Calculated properties

Within r²SCAN, Y4PdPt3 (No. 25) is found to have an ε″ (interband, 3 eV) of 11 and an ε″ (interband, 5 eV) of 7.6.
CaZn7O8 (No. 156) was studied in r²SCAN, where its B/G ratio equals 3.84, its longitudinal speed of sound equals 5.92 km/s, its S-wave velocity VS equals 2.60 km/s, its vm equals 2.94 km/s, its ΘD equals 378 K and its κph,min equals 1.2 W/mK.
Sr3Pa2MgP6 (No. 12) was studied in r²SCAN+rVV10, where its hole effective mass along b equals 1.5 m0, its hole band mass in a direction inclined at 15° to [100] equals 1.6 m0 and its hole effective mass at 15° from the c* axis equals 4.1 m0.
Li2GeAs2 (No. 14) was studied in r²SCAN, where its Vzz(Ge) equals -5.98 ×10²¹ V/m², its EFG asymmetry parameter η at the Ge site equals 0.37, its Ge quadrupolar coupling constant CQ (absolute value) equals 28.3 MHz and its highest pure quadrupole resonance frequency of germanium equals 4.67 MHz.